Computed values

adlayer of dmap on Ni/Si-terminated NiSi(010) (axes b < a < c), 1.73 nm² cell, dmap: 1-dimethylamino-2-propoxide / rev-vdW-DF2 (remark: not checked against measurements) / E_form per adsorbate (average), coverage 0.6 nm⁻², gas-phase references CH4, H2O, NH3 and H2 2.13 eV / E_form per adsorbate (average), coverage 1.2 nm⁻², gas-phase references CH4, H2O, NH3 and H2 2.16 eV / E_form per adsorbate (average), coverage 1.7 nm⁻², gas-phase references CH4, H2O, NH3 and H2 2.45 eV / E_form per adsorbate (average), coverage 2.3 nm⁻², gas-phase references CH4, H2O, NH3 and H2 2.63 eV / E_form per adsorbate (average), coverage 2.9 nm⁻², gas-phase references CH4, H2O, NH3 and H2 2.87 eV / E_form per adsorbate (average), coverage 3.5 nm⁻², gas-phase references CH4, H2O, NH3 and H2 3.09 eV
an adlayer of SiH on Si/Ti-terminated Ti5Si3(0001), 1.44 nm² cell / rev-vdW-DF2 (remark: not checked against measurements; the program warned about an electronic state) / average formation energy per adsorbate at a coverage of 0.7 nm⁻², relative to gas-phase SiH4 and H2 -0.92 eV / average formation energy per adsorbate at a coverage of 4.2 nm⁻², relative to gas-phase SiH4 and H2 -0.80 eV / average formation energy per adsorbate at a coverage of 13.9 nm⁻², relative to gas-phase SiH4 and H2 -0.42 eV
fluorine adatom layer on the aluminum-terminated NiAl(100) surface, surface cell area 1.0 nm² / RPBE//rev-vdW-DF2 (remark: not checked against measurements) / E_f per adsorbate at 1.0 nm⁻² (average, referenced to F2(g)) -4.62 eV / E_f per adsorbate at 4.0 nm⁻² (average, referenced to F2(g)) -4.50 eV / E_f per adsorbate at 6.0 nm⁻² (average, referenced to F2(g)) -4.43 eV / E_f per adsorbate at 8.0 nm⁻² (average, referenced to F2(g)) -4.43 eV / E_f per adsorbate at 10.0 nm⁻² (average, referenced to F2(g)) -4.39 eV / E_f per adsorbate at 12.1 nm⁻² (average, referenced to F2(g)) -4.35 eV
atomic nitrogen on η2-CuAl(001) with Al/Cu termination, b < c < a axis convention, surface cell area 1.23 nm² / optB88-vdW//rev-vdW-DF2 (remark: not checked against measurements; the surface itself rearranges; may be far too high, as forms that rebuild the surface were set aside) / E_f per adsorbate at 8.1 nm⁻² (average, referenced to N2(g)) -0.96 eV
carbon adatom layer on the aluminum-terminated Ni2Al3(10-11) surface, surface cell area 1.21 nm² / rev-vdW-DF2 (remark: not checked against measurements) / average formation energy per adsorbate at a coverage of 0.8 nm⁻², relative to gas-phase CH4 and H2 1.08 eV / average formation energy per adsorbate at a coverage of 4.1 nm⁻², relative to gas-phase CH4 and H2 1.51 eV
F adatom layer on the (100) face of iridium, surface cell area 1.19 nm² / r2SCAN+rVV10//rev-vdW-DF2 / E_f per adsorbate at 15.9 nm⁻² (average, referenced to F2(g)) -2.51 eV / E_f per adsorbate at 18.5 nm⁻² (average, referenced to F2(g)) -2.27 eV / E_f per adsorbate at 21.0 nm⁻² (average, referenced to F2(g)) -1.97 eV
adlayer of atomic Al on Al/Cu-terminated θ-CuAl2(101), surface cell area 1.41 nm² / r2SCAN+rVV10//rev-vdW-DF2 (remark: not checked against measurements; at best metastable in rev-vdW-DF2) / mean energy of formation per adsorbate from Al(s) at 17.1 per nm² 0.04 eV
CH overlayer on Al-terminated D023-ZrAl3(110), surface cell area 1.47 nm² / optB88-vdW//rev-vdW-DF2 (remark: not checked against measurements; the surface itself rearranges; at best metastable in rev-vdW-DF2) / average formation energy per adsorbate at a coverage of 12.2 nm⁻², relative to gas-phase CH4 and H2 1.70 eV
Al(CH3) on RuAl(110) with mixed Al/Ru termination, surface cell area 1.01 nm² / RPBE//rev-vdW-DF2 (remark: not checked against measurements; lies above a mixture of thinner and denser layers in rev-vdW-DF2) / mean formation energy per adsorbate at 2.0 per nm², against Al(s), CH4(g) and H2(g) -0.76 eV / mean formation energy per adsorbate at 3.9 per nm², against Al(s), CH4(g) and H2(g) -0.79 eV / mean formation energy per adsorbate at 5.9 per nm², against Al(s), CH4(g) and H2(g) -0.80 eV